Calculated properties

[ωB97X-D3(BJ)] gas-phase abstraction Ru(MeCp)2 + H → Ru(cyclo[C(CH2)CHCHCHCH])(MeCp) + H2: Hirshfeld charge of Ru in the first product = 0.30 e, distance between the two newly bonded H atoms in the second product = 0.76 Å, H–H Mayer bond order (newly formed bond, second product) = 1.00